Dissolved Mo in cubic W in Pm-3n was studied in optB86b-vdW on r2SCAN geometries (remark: the same calculation in r2SCAN missed its lab check on differences between solutes), where its equilibrium activation energy of diffusion by vacancies, from its most stable site equals 6.30 eV.